According to r2SCAN+rVV10, SrPdSb (space group P-6m2) has a heat of formation of -1.0 eV/atom.
According to r2SCAN, SrPb(CO3)2 (space group Cm) has a heat of formation of -2.0 eV/atom.
At the r2SCAN level, Ti4GeSiN2 (space group P-6m2) shows a heat of formation of -1.3 eV/atom.
According to r2SCAN, HfTiN (space group Cmmm) has a heat of formation of -1.4 eV/atom.
According to PBEsol, MgIr4Al3 (space group P4/mmm) has a heat of formation of -0.8 eV/atom.
At the r2SCAN+rVV10 level, TaNb5Te4 (space group P4/mmm) shows a heat of formation of -0.4 eV/atom.
According to r2SCAN+rVV10, Sr2ICl3 (space group Pn-3m) has a heat of formation of -2.6 eV/atom.
At the r2SCAN+rVV10 level, Li3Zn2Si2 (space group P3m1) shows a heat of formation of -0.1 eV/atom.